Computed values

rev-vdW-DF2 predicts that SiI$_{2}$OCH(CH$_{2}$N(CH$_{3}$)$_{2}$)(CH$_{3}$) adsorbed on a silicon-terminated NiSi$_{2}$(111) slab has a longest Si–I bond in the adsorbed species of 2.51 Å.

rev-vdW-DF2 predicts that SiI2N(CH3)2 adsorbed on Si-terminated tetragonal MoSi2(112) has a longest Si–I bond in the adsorbed species of 2.65 Å.